First-principles data

Formula & Space group & Theory & Remark & Formation energy from the elements [eV atom⁻¹] \\
\hline
Cd$_3$Zn$_3$S$_2$TeSe$_3$ & Pm & PET-OMAD-S (machine-learned potential) & - & -0.59 \\
Rh$_7$Ni$_2$ & P-31m & r²SCAN & - & 0.04 \\
CsRbTlSb & Imm2 & GGA-PBEsol & - & -0.32 \\
Sr$_2$CdTeO$_6$ & C2/m & DFT-LDA & doubtful: it includes the strain energy of another functional's geometry & -2.32 \\
Mg$_4$Pt$_5$Al & P4/mmm & r²SCAN+SOC & doubtful: it includes the strain energy of another functional's geometry & -0.92 \\
MgYAl & P-62m & HSE & doubtful: it includes the strain energy of another functional's geometry & -0.40 \\
Nb$_{12}$Bi$_3$Sb & Fm-3 & r²SCAN & - & -0.12 \\
Ga$_2$TeSe$_2$ & P1 & HSE & - & -0.60 \\
Rb$_2$MgI$_4$ & I4/mmm & PET-OMAD-S (machine-learned potential) & - & -1.42 \\
Ta$_4$VRe$_6$Si & Amm2 & GGA-PBEsol & - & -0.32 \\
MgSiPAs & I2$_1$2$_1$2$_1$ & GGA-PBEsol & - & -0.35 \\
arsenopyrite-type RhP$_2$ & P2$_1$/c & HSE & - & -0.86 \\
Ta$_2$Mo$_2$WCrN$_6$ & Cm & GGA-PBEsol & - & -0.77 \\
Ti6As2O & C2/m & WC & - & -1.23 \\
ZrTi2SnSe8 & P2/m & optPBE-vdW & - & -0.96 \\
TiSnS$_3$Se & Cm & SevenNet-0 (machine-learned potential) & doubtful: it includes the strain energy of another functional's geometry & -0.81 \\
Sc$_9$ZrIn$_2$ & P4/mmm & r²SCAN & - & -0.23 \\
Nb4ZnSi & P4/mcc & r²SCAN+SOC & doubtful: it includes the strain energy of another functional's geometry & -0.35 \\
Ta4Mo3WN4 & I4mm & r²SCAN & - & -0.88 \\
Ti$_2$Ag$_3$ & P4/nmm & HSE & doubtful: it includes the strain energy of another functional's geometry & 0.05 \\
TaRh & P2/m & optB86b-vdW & doubtful: it includes the strain energy of another functional's geometry & -0.45 \\
Ca$_4$AlGa$_3$O$_{10}$ & C2 & MACE-MPA-0+D3(BJ) (machine-learned potential) & - & -2.80 \\
Mg$_2$PdBi & P4/mmm & DFT-LDA & doubtful: it includes the strain energy of another functional's geometry & -0.41 \\
Fe$_9$PtPd$_2$ & P-3m1 & r²SCAN & doubtful: it includes the strain energy of another functional's geometry & -0.02 \\